DFT results

Y₅Si₄ (space group Pnma) by r2SCAN → rms displacement at 298 K (Y, a) 0.084 Å, rms displacement at 298 K (Y, b) 0.082 Å, rms displacement at 298 K (Y, c) 0.082 Å, rms displacement at 298 K (Si, a) 0.087 Å, rms displacement at 298 K (Si, b) 0.087 Å, rms displacement at 298 K (Si, c) 0.086 Å
NaYP₂S₆ (space group P1̄) by r2SCAN → rms displacement along one axis (Na, 0 K) 8.9 pm, rms displacement along one axis (Na, 300 K) 20.9 pm, rms displacement along one axis (P, 0 K) 4.8 pm, rms displacement along one axis (P, 300 K) 10.2 pm, rms displacement along one axis (S, 0 K) 5.7 pm, rms displacement along one axis (S, 300 K) 12.1 pm
8H perovskite NaBa₄Ru₃O₁₂, absolute temperature 300 K by r2SCAN → frequency below which heat is carried in 100 nm grains (50%) 55 cm-1, frequency below which heat is carried in 100 nm grains (90%) 166 cm-1
ZrNiBC (space group P4/nmm) by r2SCAN → plasma energy 4.7 eV, root mean square Fermi speed 0.44 ×10⁶ m/s, states of both spins at Fermi level 0.48 per eV per atom, electron phonon coupling lambda 0.58, transport electron phonon coupling 0.64, phonon energy below which half of the transport coupling lies 27 meV
Sr₃CoRhO₆ (space group C2/c), absolute temperature 300 K by r2SCAN+U → lattice thermal conductivity within one 100 nm grain (a) 1.8 W/(m K), lattice thermal conductivity within one 100 nm grain (b) 1.5 W/(m K), lattice thermal conductivity within one 100 nm grain (c) 2.0 W/(m K)
InS (space group R3m) by r2SCAN+rVV10 → rms displacement at 298 K (In, c) 0.132 Å, rms displacement at 298 K (In, perpendicular to c) 0.110 Å, rms displacement at 298 K (S, c) 0.127 Å, rms displacement at 298 K (S, perpendicular to c) 0.108 Å
RbGeIO6 (space group P312), at 600 K by r2SCAN → median speed (heat carriers along the best direction) 2.2 km/s, median lifetime (heat carriers along the best direction) 2.2 ps
Bi₃In₃Se₈ (space group R3̄m) by r2SCAN+rVV10 → formation energy -0.5 eV per atom